## HfO₂(1̄11) (monoclinic, hydroxylated, 2.3 terminal OH nm⁻² + 2.3 bridging OH nm⁻²), surface O atom (bonded to 3 Hf, and to Sn of the adsorbate; 1.3 Å below the adsorbate-free surface's top heavy atom) beside the adsorbed product of the step O-Sn(NMe2)3* + H2O → O-Sn(NMe2)2(OH)* + HNMe2 (earlier: Sn(NMe2)4 binds at O-H and loses NMe2 as HNMe2), surface concentration Γ = 0.76 nm⁻²
r²SCAN+rVV10 results
remark: the product may have lower forms
minimum O–Hf bond length: 2.19 Å
longest O-Hf bond distance: 2.28 Å
d(O–Sn_ads): 2.17 Å